Simulation summary

When monoclinic Li2CeCu2S4 (lithium cerium copper sulfide) (C2/m) is calculated with r2SCAN, the nearest neighbours (Cu–S) is 2.28 Å, the nearest neighbours (Li–S) is 2.56 Å and the nearest neighbours (Ce–S) is 2.73 Å.
When orthorhombic CoNi2 intermetallic (Pnma) is calculated with r2SCAN, the nearest neighbours (Co–Co) is 2.39 Å, the nearest neighbours (Co–Ni) is 2.44 Å and the nearest neighbours (Ni–Ni) is 2.44 Å.
When trigonal CsKCd2P2 (cesium potassium cadmium phosphide) (P-3m1) is calculated with r2SCAN+rVV10, the nearest neighbours (Cd–P) is 2.54 Å, the nearest neighbours (K–Cd) is 3.50 Å and the nearest neighbours (Cs–P) is 3.81 Å.
We ran r2SCAN on orthorhombic Zr6InGa3 intermetallic (Cmcm) and found that its nearest neighbours (Ga–Ga) is 2.56 Å, its nearest neighbours (In–Ga) is 2.65 Å and its nearest neighbours (Zr–Ga) is 2.78 Å.
We ran r2SCAN on La2GaSi (Amm2) and found that its nearest neighbours (Ga–Si) is 2.57 Å, its nearest neighbours (La–Ga) is 3.20 Å and its nearest neighbours (La–Si) is 3.20 Å.
When orthorhombic YPd4Sn intermetallic (Pbam) is calculated with r2SCAN, the nearest neighbours (Pd–Sn) is 2.63 Å and the nearest neighbours (Y–Pd) is 2.91 Å.
When monoclinic Y6SnAs2Se3 (C2/m) is calculated with r2SCAN+rVV10, the nearest neighbours (Y–As) is 2.84 Å, the nearest neighbours (Y–Se) is 2.90 Å and the nearest neighbours (Y–Sn) is 2.95 Å.
When Ni3Sn2 (R-3m) is calculated with r2SCAN, the nearest neighbours (Ni–Ni) is 2.52 Å and the nearest neighbours (Ni–Sn) is 2.58 Å.
We ran r2SCAN+rVV10 on CsTbSiS4 (P212121) and found that its nearest neighbours (Si–S) is 2.10 Å, its nearest neighbours (Tb–S) is 2.77 Å and its nearest neighbours (Cs–S) is 3.42 Å.
When cubic CsCmO3 (Pm-3m) is calculated with r2SCAN, the nearest neighbours (Cm–O) is 2.19 Å and the nearest neighbours (Cs–O) is 3.10 Å.
We ran r2SCAN on tetragonal Sc3RuPd2 intermetallic (P4/mmm) and found that its nearest neighbours (Sc–Ru) is 2.77 Å and its nearest neighbours (Sc–Pd) is 2.82 Å.
When C5H6Br2S5 (P-1) is calculated with r2SCAN+rVV10, the nearest neighbours (C–H) is 1.09 Å, the nearest neighbours (C–C) is 1.37 Å, the nearest neighbours (C–S) is 1.69 Å and the nearest neighbours (S–Br) is 2.48 Å.
We ran r2SCAN on Ti2PtSi2 (C2/m) and found that its nearest neighbours (Si–Si) is 2.28 Å, its nearest neighbours (Pt–Si) is 2.36 Å and its nearest neighbours (Ti–Si) is 2.60 Å.
We ran r2SCAN+rVV10 on triclinic Tc(HF2)F4 (P-1) and found that its nearest neighbours (H–F) is 1.14 Å and its nearest neighbours (Tc–F) is 1.84 Å.
When monoclinic La3Cu4Ga2 intermetallic (C2/m) is calculated with r2SCAN, the nearest neighbours (Cu–Ga) is 2.47 Å and the nearest neighbours (La–Cu) is 2.96 Å.
When monoclinic Sr2GaAl2 intermetallic (C2/m) is calculated with r2SCAN, the nearest neighbours (Ga–Al) is 2.54 Å and the nearest neighbours (Sr–Al) is 3.29 Å.
We ran r2SCAN on monoclinic BaCr5Se8 (barium chromium selenide) (C2/m) and found that its nearest neighbours (Cr–Se) is 2.53 Å and its nearest neighbours (Ba–Se) is 3.40 Å.
When monoclinic La4C2N5 (C2/m) is calculated with r2SCAN, the nearest neighbours (C–N) is 1.42 Å and the nearest neighbours (La–N) is 2.49 Å.
When orthorhombic Mg3Pt4Ga4 intermetallic (Immm) is calculated with r2SCAN, the nearest neighbours (Pt–Ga) is 2.49 Å and the nearest neighbours (Mg–Pt) is 2.74 Å.
We ran r2SCAN+U+rVV10 on monoclinic NiMn2Cl6 (nickel manganese chloride) (C2/m) and found that its nearest neighbours (Ni–Cl) is 2.41 Å and its nearest neighbours (Mn–Cl) is 2.52 Å.
We ran r2SCAN on orthorhombic MgFeSn2 intermetallic (Cmcm) and found that its nearest neighbours (Fe–Sn) is 2.68 Å and its nearest neighbours (Mg–Fe) is 2.92 Å.
We ran r2SCAN on monoclinic RbLaPtO3 (rubidium lanthanum platinum oxide) (C2/m) and found that its nearest neighbours (Pt–O) is 2.01 Å, its nearest neighbours (La–O) is 2.39 Å and its nearest neighbours (Rb–O) is 2.82 Å.
We ran r2SCAN on orthorhombic PuAlB4 (plutonium aluminum boride) (Pbam) and found that its nearest neighbours (B–B) is 1.73 Å, its nearest neighbours (Al–B) is 2.30 Å and its nearest neighbours (Pu–B) is 2.64 Å.
We ran r2SCAN on orthorhombic LiNb3O8 (lithium niobium oxide) (Cmcm) and found that its nearest neighbours (Nb–O) is 1.74 Å and its nearest neighbours (Li–O) is 1.87 Å.
When orthorhombic Ca7In3N2 (calcium indium nitride) (Cmmm) is calculated with r2SCAN, the nearest neighbours (Ca–N) is 2.32 Å, the nearest neighbours (In–In) is 3.13 Å and the nearest neighbours (Ca–In) is 3.35 Å.
We ran r2SCAN on K4NaPu3O12 (Im-3m) and found that its nearest neighbours (Pu–O) is 1.86 Å, its nearest neighbours (Na–O) is 2.41 Å and its nearest neighbours (K–O) is 3.01 Å.
When La2ZnTiO6 (R-3) is calculated with r2SCAN, the nearest neighbours (Ti–O) is 1.95 Å, the nearest neighbours (Zn–O) is 2.08 Å and the nearest neighbours (La–O) is 2.39 Å.
We ran r2SCAN+rVV10 on monoclinic Cs8Br3Cl4F (C2/m) and found that its nearest neighbours (Cs–F) is 3.21 Å, its nearest neighbours (Cs–Cl) is 3.41 Å and its nearest neighbours (Cs–Br) is 3.53 Å.
When orthorhombic Sc6Co5Ni intermetallic (Cmmm) is calculated with r2SCAN, the nearest neighbours (Sc–Co) is 2.70 Å and the nearest neighbours (Sc–Ni) is 2.74 Å.
When tetragonal Fe5As4 (iron arsenide) (I4/m) is calculated with r2SCAN, the nearest neighbours (Fe–As) is 2.39 Å.
When monoclinic AgCd3PS6 (Cc) is calculated with r2SCAN, the nearest neighbours (P–S) is 2.04 Å, the nearest neighbours (Cd–S) is 2.48 Å and the nearest neighbours (Ag–S) is 2.53 Å.
We ran r2SCAN on Cu3OF5 (Pc) and found that its nearest neighbours (Cu–O) is 1.83 Å and its nearest neighbours (Cu–F) is 1.89 Å.